First-principles data

r2SCAN molecular dynamics run on Si(100)-(2×1) surface with all dimers doubly occupied by F (one per dimer atom), one impact of a neutral 50 eV Ar atom, θ = 55°, impact parameters 1.84 Å to F at 1.5 Å above the top and 1.23 Å to F at 1.5 Å above the top, T = 0 K, depth z positive into the slab from the highest host atom, z < 0 above it (remark: one trajectory, not a mean) finished: instantaneous separation r between the projectile and its nearest neighbour at 26.2 fs = 2.20 Å, instantaneous separation r between the projectile and its nearest neighbour at 30.5 fs = 1.99 Å, instantaneous separation r between the projectile and its nearest neighbour at 42.4 fs = 1.60 Å, instantaneous separation r between the projectile and its nearest neighbour at 53.2 fs = 2.26 Å, instantaneous separation r between the projectile and its nearest neighbour at 107.4 fs = 2.55 Å, instantaneous separation r between the projectile and its nearest neighbour at 257 fs = 3.28 Å